Computed values

monoclinic PtSi2As2 (P21) / r2SCAN+rVV10 / crystal density: 7.36 g/cm³ / decomposition energy ΔEd (compound minus competing phases): -24 meV per atom / cohesive energy (E_coh): 4.78 eV per atom
monoclinic Tl2CoBr4 (P21/m) / r2SCAN+rVV10 / crystal density: 5.94 g/cm³ / decomposition energy ΔEd (compound minus competing phases): 3 meV per atom / cohesive energy (E_coh): 3.05 eV per atom
hexagonal CoAsS6 (P63) / GGA-PBE / crystal density: 2.90 g/cm³ / decomposition energy ΔEd (compound minus competing phases): 45 meV per atom / cohesive energy (E_coh): 3.43 eV per atom
hexagonal NbCoGe (P63mc), spin-paired calculation / r²SCAN / crystal density: 8.56 g/cm³ / cohesive energy (E_coh): 5.41 eV per atom / D(EF): 0.15 per eV per atom